compound & system & theory & remark & ionization energy [eV] \\
\hline
Ga2SeS & sheet & HSE06@PBE & doubtful & 6.64 \\
CrOCl & sheet, isotropic in-plane strain of +0.8% & RPBE+U & - & 7.19 \\
ZnCl$_{2}$ & sheet, isotropic in-plane strain of -1% & PBE & - & 7.81 \\
Sc$_{2}$Ge$_{2}$S$_{5}$ & sheet & HSE06 & - & 6.28 \\
SnS & sheet, on the lattice of SnSe & LDA & - & 5.02 \\
GeS & sheet, uniaxially strained by +1.5% along a shortest lattice vector & PBE & - & 5.06 \\
ordered MoS$_{1.5}$Se$_{0.5}$ & sheet & SCAN & doubtful & 5.77 \\
LuInAsCl & sheet & PBE+D3(BJ) & doubtful & 4.87 \\
ordered In$_{0.5}$Ga$_{0.5}$S & sheet, keeping the InGaSe$_{2}$ lattice & revPBE & - & 5.90 \\
SnBi$_{2}$Te$_{4}$ & sheet & LDA & - & 5.23 \\
MoSeTe & sheet, uniaxially strained by -1.5% along a shortest lattice vector & PBE & doubtful & 4.76 \\
FeInO2Cl2 & sheet & PBE & doubtful & 6.91 \\
ordered InTa$_{0.5}$Nb$_{0.5}$P$_{2}$I$_{2}$ & sheet, keeping the In$_{2}$TaNbP$_{4}$Br$_{4}$ lattice & LDA & doubtful & 5.49 \\
InGaSSe & sheet, +4.8% uniaxial strain in its plane, at right angles to a shortest lattice vector & HSE06@PBE & doubtful & 6.61 \\
WO$_{2}$ & sheet & HSE06@PBE & - & 6.71 \\
SnPtS$_{2}$Se$_{2}$ & sheet, ε$_{yy}$ = +2%, other strain components zero, y in-plane and ⊥ shortest lattice vector & PBEsol & doubtful & 5.43 \\
Bi$_{2}$S$_{3}$ & sheet & PBEsol & - & 6.39 \\
GeO & sheet & rev-vdW-DF2 & doubtful: it relaxed to a cell whose proportions differ from the given one's by over 8% & 5.89 \\
WMoSe4 & sheet, +2.25% uniaxial strain in its plane, at right angles to a shortest lattice vector, other dimensions held & SCAN & - & 5.47 \\
ZrMo$_{2}$O$_{8}$ & sheet, isotropic in-plane strain of +1% & PBE+D2 & - & 8.76 \\
PtSSe & sheet, isotropic in-plane strain of -0.8% & rev-vdW-DF2 & doubtful & 5.70 \\
MoSe$_{2}$ & sheet & PBE & - & 5.32 \\
SnO$_{2}$ & sheet & rev-vdW-DF2 & - & 8.47 \\
SnSe2 & sheet, +0.5% biaxial strain in its plane & PBEsol+D3(BJ) & - & 6.14 \\
ZnGeCl$_{6}$ & sheet, keeping the ZnGeBr$_{6}$ lattice & PBE0@PBE & - & 9.36 \\
Sc2Sb2Se3Te3 & sheet & PBE & doubtful & 5.48 \\
BiScTe$_{3}$ & sheet & r2SCAN+D3(BJ) & doubtful & 4.99 \\
GaN & sheet & PBE+D3(BJ) & - & 5.32 \\
WSSe & sheet, isotropic in-plane strain of -2.4% & WC & doubtful & 5.74 \\
ZrSe2 & sheet & LAK & - & 6.16 \\
Pt$_{3}$SeS$_{5}$ & sheet, isotropic in-plane strain of +1.5% & HSE06@PBE & doubtful & 6.90 \\
AgInI$_{2}$ & sheet, uniaxially strained by +1.6% along a shortest lattice vector & HSE06@PBE & - & 6.00 \\